Crystal, Space group, Theory, ΔEf [eV/atom]
orthorhombic BaLaNi2, No. 38, r²SCAN, -0.05
orthorhombic AlOBr, No. 29, r²SCAN+rVV10, -2.40
triclinic La2CoRuO8, No. 2, r²SCAN+U, -2.13
orthorhombic Ba2GeSi, No. 38, r²SCAN, -0.62
orthorhombic KNa2NpO4, No. 69, r²SCAN, -2.50
hexagonal Ti4GaSbN2, No. 187, r²SCAN, -1.18
tetragonal Y5GeS4, No. 87, r²SCAN, -2.08
trigonal La7YCo3, No. 156, r²SCAN, 0.05
tetragonal Ag5Ga4, No. 139, r²SCAN, 0.09
CaAg4Au8, I4/mmm, r²SCAN, -0.18
tetragonal CaAl2Te4, No. 97, r²SCAN+rVV10, -0.90
CaSn4Te5, Immm, r²SCAN+rVV10, -0.59